According to r2SCAN, B2 CoGa (+4.5% shear strain between [001] and [110]) has an average distance from each atom to its closest neighbor of 2.411 angstrom, a smallest first-neighbour distance of cobalt of 2.411 angstrom and a maximum first-shell bond length around cobalt of 2.515 angstrom. According to r2SCAN, ScTlSe2 (space group P63/mmc, hexagonal) (on the lattice of YTlSe2) has an average distance from each atom to its closest neighbor of 2.960 angstrom and a mean Sc-site bond distance (CN = 6) of 2.807 angstrom. At the PBEsol level, ZnTiIrGa (space group F-43m, cubic) (on the lattice of MgTiIrGa) shows an average distance from each atom to its closest neighbor of 2.674 angstrom and a mean Zn-site bond distance (CN = 8) of 2.674 angstrom. At the r2SCAN level, CaCoOS (space group Cmc21, orthorhombic) (+1.5% shear strain between [010] and [100]) shows an average distance from each atom to its closest neighbor of 2.071 angstrom, a smallest first-neighbour distance of calcium of 2.270 angstrom and a maximum first-shell bond length around calcium of 2.277 angstrom.